DFT (PBEsol) run on NiSi (nickel monosilicide) (space group Pnma, No. 62), random substitution of nickel by rhodium, defect-to-lattice-site ratio 12.0:100, corresponding to 24% of the nickel positions (remark: a cell changed shape, which a film might not allow) finished: closest Rh···Rh contact = 2.75 angstrom, closest Rh···Ni contact = 2.68 angstrom, closest Rh···Si contact = 2.28 angstrom, closest Ni···Ni contact = 2.64 angstrom, closest Ni···Si contact = 2.21 angstrom, closest Si···Si contact = 2.57 angstrom
DFT (PBEsol) run on Al (aluminum) (space group Fm-3m, No. 225), random substitution of aluminum by rhodium, 2.9 defects per 100 lattice sites finished: closest Rh···Rh contact = 3.07 angstrom, closest Rh···Al contact = 2.64 angstrom, closest Al···Al contact = 2.64 angstrom